First-principles data

Q: What does HSE06 (relaxed in HSE06) give for an intact N$_2$ molecule in the interstitial space of amorphous In–Ga–Zn oxide (In/Ga/Zn = 2/1/3) (next to a cavity, relaxed structure at charge 0: N$_2$ molecule bound to Zn through one N at 2.20 Å, other N not metal-bound, E$_F$ at CBM, vs. N$_2$(g)) (remark: a learned potential made the glass; not checked against measurements; without dispersion; one site in one model)?
A: The formation energy at charge 0 is 1.79 eV.

Q: What does transition-state theory on HSE06-D3(BJ)//r²SCAN+rVV10 give for the reaction [C2H3O2]* + Mo(CO)6 → [C2H3O2]Mo(CO)5* + CO at a full inhibitor layer of acetic acid (bound by AcOH + NH2* → C2H3O2* + NH3; 4.3 per nm²) on amorphous Si3N4 with 4.3 NH2 and 4.3 NH per nm² (1.16 nm² cell, gas at 10 Pa) (remark: not checked against measurements; its edge-sharing tetrahedra may be unusually reactive; one patch of a glass that a learned potential made; the slab has a lower form; with estimated vibrations)?
A: The log10(net TOF / s⁻¹) at 150 °C, without competing reactions is -10.4, the log10(net TOF / s⁻¹) at 250 °C, without competing reactions is -8.5 and the log10(net TOF / s⁻¹) at 350 °C, without competing reactions is -7.2.

Task: estimate the one-shot HSE06 on r²SCAN+rVV10 orbitals and geometries result for an unsupported 5-cation-layer (111) slab cleaved from ferroelectric o-ZrO$_2$ (Pca21) (bulk polarization along c, 1×2 supercell, F⁻ bound to the positive termination and F in place of O on the negative one, 3 of each per 92 Å² cell) (remark: not checked against measurements; includes the effect of the field from its faces' net charge).
Answer: excess energy normalised to surface area, averaged over both sides, taking the crystal and free HF and H$_2$O at 0 K as zero 0.577 J m-2, E − E$_{ref}$ (ref.: bulk monoclinic P21/c with isolated HF and H$_2$O at 0 K) 227.0 meV per cation and energy change relative to the clean slab per surface charge pair added, with HF uptake and H$_2$O release (negative if favourable) -2.547 eV

Task: estimate the PBE0-D3(BJ)//ωB97X-D3(BJ) result for e + WO$_2$I → I + WO$_2$+ + 2e (dissociative ionization, gas phase) (remark: not checked against measurements).
Answer: thermochemical threshold at 0 K 12.24 eV

Q: What does transition-state theory on CCSD(T)//PBE0-D3(BJ) give for the gas-phase reaction InH2(NMe2) → InH3 + MeN=CH2 (remark: not checked against measurements)?
A: The log10 k∞ (s⁻¹) at 200 °C is -2.7, the log10 k∞ (s⁻¹) at 300 °C is 0.1 and the log10 k∞ (s⁻¹) at 400 °C is 2.1.

Task: estimate the PBE0-D3(BJ) result for gaseous [Ga(NHtBu)3]2.
Answer: shortest Ga-N bond in the coordination sphere of the central atom 1.849 angstrom, d$_{max}$(Ga-N), center to ligand 2.029 angstrom, IAO atomic charge at the Ga center 0.88 e, atoms-in-molecules (AIM) charge of the central Ga atom 1.73 e and interatomic distance between the two central atoms 2.970 angstrom

Q: What does r²SCAN+rVV10 give for the reaction O-H* + WF6 → O-WF5* + HF (first ligand exchange) on amorphous InGaZnO4 with 6.9 OH per nm² (1.16 nm² cell) (remark: this method missed its lab check on barriers; a lower path may exist; one patch of a glass that a learned potential made; other bonds change too)?
A: The barrier height referenced to the adsorbed state is 0.42 eV, the saddle-point energy relative to the separated reactants is -1.40 eV, the activation energy of the reverse reaction starting from the adsorbed products is 0.31 eV and the max(E$_j$ − E$_i$) over all states i and later states j of the reaction path, including the desorbed state is 0.98 eV.

Task: estimate the r²SCAN ΔSCF on r²SCAN+rVV10 geometries result for a surface In atom (bonded to 5 O, and to S of the adsorbate; 1.4 Å below the adsorbate-free surface's top heavy atom; one of 2 alike) beside the adsorbed product of the step OH* + EtSH → SEt* + H2O on bixbyite (Ia-3) In$_2$O$_3$ with a hydroxylated (111) face carrying bridging OH at an areal density of 3.4 nm⁻² (surface concentration Γ = 0.56 nm⁻²) (remark: its lab check passed, but had no case like this; the product may have lower forms).
Answer: In 3d5/2 BE shift from the substrate signal 0.14 eV, initial-state contribution to the In 3d5/2 core-level shift relative to the substrate peak 0.19 eV and final-state relaxation term in BE(In 3d5/2) − BE(substrate In 3d5/2) -0.05 eV

Task: estimate the transition-state theory on rev-vdW-DF2//r²SCAN+rVV10 result for the reaction HfCl4 → HfCl3* + Cl* at a full inhibitor layer of butylphosphonic acid (bound by BuPO3H2 → PC4H10O3* + H*; 3.8 per nm²), less one molecule per cell, on clean C54-TiSi$_2$(001) surface (1.57 nm² surface unit cell, gas-phase pressure of 10 Pa) (remark: not checked against measurements; an unconfirmed saddle; other bonds change too; the product can fall back, so it assumes a further step that takes 1 s; the slab has a lower form; with estimated vibrations).
Answer: log10(net TOF / s⁻¹) at 150 °C, without competing reactions -2.6, log10(net TOF / s⁻¹) at 250 °C, without competing reactions -2.2 and log10(net TOF / s⁻¹) at 350 °C, without competing reactions -3.0

Task: estimate the scalar-relativistic r²SCAN result for an isolated pair of neutral Al and Os atoms (lowest electronic state found, the interaction energy over the bare nuclei's repulsion) (remark: not checked against measurements).
Answer: screening function at an interatomic distance of 0.6 Å 0.0329, screening function at an interatomic distance of 0.7 Å 0.0226 and screening function at an interatomic distance of 0.8 Å 0.0159

Task: estimate the DFT (r2SCAN) result for polar orthorhombic ZrO$_2$ (space group Pca2_1) with 3.12% of the cations replaced by Gd and 3.12% by Ta (fully relaxed at zero stress, one Zr$_{30}$GdTaO$_{64}$ special quasirandom structure, uniform switching path that exchanges the polar and spacer layers) (remark: not checked against measurements).
Answer: energy difference between the reversed and initial states at fixed dopant positions 0.2 meV per formula unit and spontaneous polarization P$_s$ (half the switched charge along c) 51.1 μC/cm²

Q: What does harmonic transition-state theory on optB88-vdW//rev-vdW-DF2 give for the reaction of adsorbed Si$_2$H$_6$ with adsorbed I to form adsorbed SiH$_3$SiH$_2$ and HI on the Si-terminated (210) surface of TiSi (lattice constants b < c < a) (remark: the same calculation in rev-vdW-DF2 missed its lab check on barriers; an adsorbate has partly split; the barrier may be far too high, as the path may not begin at the reactant's lowest pose; only an estimate, as no saddle converged)?
A: The log10 of the forward rate constant in site⁻¹ s⁻¹ at 200 °C and unit coverages is -6.0, the log10 of the forward rate constant in site⁻¹ s⁻¹ at 300 °C and unit coverages is -2.4 and the log10 of the forward rate constant in site⁻¹ s⁻¹ at 400 °C and unit coverages is 0.2.

Task: estimate the transition-state theory on rev-vdW-DF2//r²SCAN+rVV10 result for bis(ethylcyclopentadienyl)ruthenium adsorbed on a full inhibitor layer of dichlorodimethylsilane (bound by SiMe2Cl2 → SiC2H6Cl* + Cl*; 1.7 per nm²), less one molecule per cell, on clean (100)-oriented TiN surface (1.78 nm² surface unit cell, gas-phase pressure of 10 Pa) (remark: not checked against measurements; with estimated vibrations).
Answer: log10 θ$_{eq}$ of the intact molecule at 250 °C, neglecting reactions -3.6

Q: What does r²SCAN-D4//ωB97X-D3(BJ) give for the gas-phase dissociative electron attachment e⁻ + Ti(NCO)(OMe)3 → Ti(OMe)3⁻ + NCO (remark: not checked against measurements)?
A: The thermochemical threshold at 0 K is 4.57 eV.

Task: estimate the optB88-vdW//r²SCAN+rVV10 result for the reaction Mo(NtBu)2(NMe2)2 → Mo(NtBu)2(NMe2)* + NMe2* (Mo(NtBu)2(NMe2)2 = bis(tert-butylimido)bis(dimethylamido)molybdenum) at a full inhibitor layer of trimethoxy(propyl)silane (bound by Si(nPr)(OMe)3 → SiC5H13O2* + CH2O* + ½ H2; 2.0 per nm²), less one molecule per cell, on bare W(110) surface (1.48 nm² supercell) (remark: not checked against measurements; a higher saddle may lie on the way; an unconfirmed saddle; the reference layer relaxed to a lower form).
Answer: E$_{TS}$ − E(separated reactants) -1.13 eV, surface reaction barrier starting from the adsorbed state 0.51 eV and shift of the transition-state energy by the inhibitor, inhibited less uninhibited surface, each at its best site 3.66 eV

Q: What does DFT (PBEsol) give for wurtzite Al0.67Sc0.33N with La on 8.33% of the cation sites ((0001) film at -1% biaxial strain, one quasi-random Al28Sc16La4N48 cell, single domain) (remark: not checked against measurements)?
A: The C11 is 246 GPa, the C12 is 139 GPa, the C13 is 119 GPa, the C33 is 209 GPa and the C44 is 70 GPa.

Task: estimate the a collision-limit estimate on CCSD(T)//PBE0-D3(BJ) result for the gas-phase reaction GeF4(OH2) → GeF4 + H2O (remark: not checked against measurements; at the collision or kT/h limit).
Answer: log10 of the upper-bound first-order rate constant (s⁻¹) in the high-pressure limit at 200 °C 13.0 and log10 of the upper-bound first-order rate constant (s⁻¹) in the high-pressure limit at 300 °C 13.1

Q: What does r²SCAN+rVV10 give for a Ge atom (bonded to 4 Br) of gaseous germanium tetrabromide (GeBr4) (isolated gas-phase molecule)?
A: The Ge–Br bond length is 2.28 angstrom.

Task: estimate the transition-state theory on rev-vdW-DF2//r²SCAN+rVV10 result for the reaction O-H* + HfCl4 → O-HfCl3* + HCl on silicon (100)-(2×1) surface in which every dimer carries one OH group and one hydrogen atom (OH always on the same side of the row) (1.18 nm² surface unit cell, gas-phase pressure of 10 Pa) (remark: this method missed its lab check on sticking probabilities).
Answer: log10(net TOF / s⁻¹) at 150 °C, without competing reactions 3.9, log10(net TOF / s⁻¹) at 250 °C, without competing reactions 3.2, log10(net TOF / s⁻¹) at 350 °C, without competing reactions 2.6 and log10(net TOF / s⁻¹) at 450 °C, without competing reactions 2.1

Task: estimate the PBE0-D3(BJ) result for the gas-phase reaction SnH3(tBu) → SnH2 + isobutane (remark: not checked against measurements).
Answer: reaction enthalpy at 298 K 53.1 kJ/mol and entropy of reaction at 298 K and 1 bar 155 J/(mol K)

Q: What does harmonic transition-state theory on RPBE//rev-vdW-DF2 give for the reaction NH$_3$* + I* → NH$_2$* + HI* on Al-terminated θ-CuAl$_2$(001) (remark: the barrier may be too low, as DFT didn't follow the whole path)?
A: The log10 k$_b$ (s⁻¹ per site, unit coverages) at 300 °C is 9.2.

Q: What does r²SCAN-D4//ωB97X-D3(BJ) give for the gas-phase electron-impact dissociative ionization ReF$_4$ + e⁻ → F⁺ + ReF$_3$ + 2e⁻ (remark: not checked against measurements)?
A: The thermochemical threshold at 0 K is 22.40 eV.

Task: estimate the DFT (PBEsol) result for HfO$_2$ in the polar orthorhombic Pca2_1 structure with W replacing 12.5% of the cations and 6.25% of the cation sites left empty for charge compensation (zero stress, one Hf$_{26}$W$_4$O$_{64}$ special quasirandom structure (SQS)) (remark: not checked against measurements).
Answer: unit-cell parameter a 5.253 angstrom, b-axis lattice constant 5.000 angstrom and c-axis length 5.050 angstrom

Q: What does LAK on r²SCAN geometries give for an O atom (bonded to 1 In, 1 Ga and 1 Zn at 1.81 to 2.17 Å) in amorphous InGaZnO_x (In/Ga/Zn molar ratio 1/3/2) (defect-free, melt-quenched sample 1) (remark: such values missed their lab check; a learned potential made the glass)?
A: The NQCC C_Q for ¹⁷O is 4.66 MHz.

Q: What does ωB97M-V//ωB97X-D3(BJ) give for the gas-phase dissociation AuMe2⁺ → AuMe + CH3⁺ (remark: not checked against measurements)?
A: The fragmentation energy at 0 K is 3.43 eV.

Q: What does DFT (r2SCAN) give for an O atom (bonded to 2 In and 1 Zn; to 2 In and 2 Zn without the defect; 3.51 Å from the defect) at interstitial H (charge -1; as a hydroxyl; nearest metals In at 2.6 Å, In at 2.7 Å, In at 2.7 Å, Zn at 2.8 Å and Ga at 2.9 Å) in amorphous InGaZnO_x (In/Ga/Zn molar ratio 5/1/6) (remark: not checked against measurements; a learned potential made the glass; metals trap two of the electrons, and in HSE06 such forms are almost never as stable as charge +1; includes a lasting rearrangement of the glass; without the cell's charged background, about 0.2 eV higher per unit of positive charge; with the core hole its sign may differ)?
A: The initial-state oxygen 1s core-electron binding energy minus its mean value in the film without defects is -0.52 eV and the initial-state oxygen 1s core-electron binding energy minus that of the same atom without the defect is 0.03 eV.

Q: What does rev-vdW-DF2 give for the breakup of surface-bound Ti(CH$_3$CH(CH$_2$)CH$_3$)Br$_3$ into TiBr$_3$ and CH$_3$CH(CH$_2$)CH$_3$ adsorbates on aluminum-terminated gamma-TiAl(110)?
A: The Ti-C separation at the saddle point for the dissociating bond is 3.31 angstrom, the magnitude of the imaginary frequency at the transition state in the rigid-slab approximation is 17 1/cm, the net Bader charge of the adsorbate at the transition state is -1.68 e and the ZPE correction to the forward barrier is -0.01 eV.

Q: What does ωB97M-V/SMD//B3LYP-D4 give for the aqueous cleavage of the B-O bond of B(OH)2-OSi(OH)3 (a cluster model of borosilicate glass) by water (helped by ethylenediamine) (3 additional explicit water molecules, 1 M etchant, associative mechanism) (remark: this method missed its lab check; the change with temperature is unreliable)?
A: The Gibbs free energy barrier at 80 °C (largest rise from the reactants or any preceding minimum) is 47.2 kJ/mol and the log10 of the per-bond transition state theory rate in s⁻¹ at 80 °C in 1 M etchant is 5.9.

Q: What does DFT (r2SCAN) give for an extra Ca atom in amorphous SiO2 (Fermi level at mid-gap) (remark: not checked against measurements; a learned potential made the glass)?
A: The preferred charge state is 2 e.

Task: estimate the ωB97M-V/SMD//B3LYP-D4 with no outer waters result for the aqueous conversion of [Co(C4H4O6)(H2O)3] (octahedral, quartet, ligand bound by 1 alcohol OH and 2 carboxyl O, protonated at alcohol O and coordinated alcohol O) to [Co(C4H4O6)(H2O)5] (octahedral, quartet, ligand bound by 1 carboxyl O, protonated at alcohol O ×2) (balanced by liquid water; ligand, in any protonation state: L-tartrate) (remark: not checked against measurements).
Answer: change in standard Gibbs free energy at 25 °C 9.0 kJ/mol

Task: estimate the r²SCAN+rVV10 result for the reaction O-H* + HfCl4 → O-HfCl3* + HCl at a full inhibitor layer of butylamine (bound by BuNH2 + OH* → C4H10N* + H2O; 4.2 per nm²) on amorphous HfO2 with 6.7 OH per nm² (1.19 nm² cell) (remark: not checked against measurements; one patch of a glass that a learned potential made).
Answer: overall energy change of reaction from isolated reactants to isolated products -0.45 eV

Task: estimate the HSE06 on r²SCAN geometries result for H-substituted In$_2$O$_3$ (Ia-3, 2.08% of O atoms replaced, dopant density 9.5×10²⁰ cm⁻³) (neutral dopants on a regular lattice, r2SCAN cell of the dopant-free crystal, SOC off) (remark: this method missed its lab check).
Answer: Moss–Burstein shift from rigid-band filling of the pure host to the same electron concentration 1.213 eV, electron optical mass (pristine host, rigid-band model, same carrier concentration) 0.375 m_e and unscreened Drude plasma frequency of the pure host with equivalent rigid-band electron doping 1.87 eV